First-principles data

| crystal | symmetry | system | method | surface energy [J/m2] |
|---|---|---|---|---|
| tantalum niobium nitride (Ta₇Nb₁₂N₂₀) | No. 194 | (0001) surface | r2SCAN meta-GGA | 2.75 |